Calculated properties

BEEF-vdW gives Rh<sub>5</sub>RuTi<sub>2</sub> [#139] an average DOS within approximately ±0.2 eV of the Fermi level of 1.084 states/eV per atom.
DFT (r2SCAN) predicts that Co<sub>3</sub>CuZr<sub>8</sub> [#21] (+1% biaxial strain in the (010) plane) has an average DOS within approximately ±0.4 eV of the Fermi level of 1.135 states/eV per atom, a strain energy of 0.981 meV per atom and a mean in-plane stress σ<sub>∥</sub> (positive = tensile) of 0.950 GPa.
DFT (r2SCAN) predicts that ZnInPO [Pmc21] (-2.25% uniaxial strain along [100]) has an average DOS within approximately ±0.2 eV of the Fermi level of 0.053 states/eV per atom, a strain energy of 3.199 meV per atom and a stress along the uniaxial loading direction (positive for tension) of -2.530 GPa.
DFT (r2SCAN) predicts that Ruddlesden–Popper O<sub>7</sub>Sr<sub>3</sub>Ti<sub>2</sub> (-4.5% biaxial strain in the (110) plane) has a directionally averaged hole effective mass (harmonic mean) of 1.408 m₀, a strain energy of 60.17 meV per atom and a mean in-plane stress σ<sub>∥</sub> (positive = tensile) of -17.54 GPa.
r2SCAN+D3(BJ)-ATM predicts that GaRu<sub>2</sub>Sc<sub>3</sub> [#123] (+1% biaxial strain in the (001) plane) has an average DOS within approximately ±0.2 eV of the Fermi level of 0.463 states/eV per atom, a strain energy of 2.336 meV per atom and a mean in-plane stress σ<sub>∥</sub> (positive = tensile) of 2.060 GPa.
SevenNet-l3i5 (machine-learned potential) gives PtCu3Al [Imm2] a heat of formation of -0.36 eV per atom.
vdW-DF-cx gives tetragonal NbO<sub>4</sub>Y (at 6 GPa) a calculated E<sub>gap</sub> of 3.80 eV. In the lab, NbO4Y (C2/c) at ambient pressure shows a band gap of 4.1 eV.
DFT (PBEsol) gives Cd<sub>3</sub>MgSe<sub>6</sub>Zn<sub>2</sub> [#8] (-1.5% biaxial strain in the (001) plane) an atomic volume of 25.5 Å³/atom.